Q: What does DFT-r2SCAN give for 54ZrO2·22.6La2O3·18.2Al2O3·5.1Nb2O5 glass (remark: a learned potential made the glass)?
A: The dielectric constant κ (static) is 19.4.

Task: estimate the DFT-r2SCAN result for 56.7Al2O3·33.3SiO2·10Lu2O3 glass (remark: a learned potential made the glass).
Answer: dielectric constant κ (static) 8.04

Q: What does DFT-r2SCAN give for SiO0.743N0.838 glass (remark: a learned potential made the glass)?
A: The dielectric constant κ (static) is 6.31.

Q: What does DFT-r2SCAN give for (In2O3)0.6(Ga2O3)0.4 glass (remark: a learned potential made the glass)?
A: The dielectric constant κ (static) is 16.4.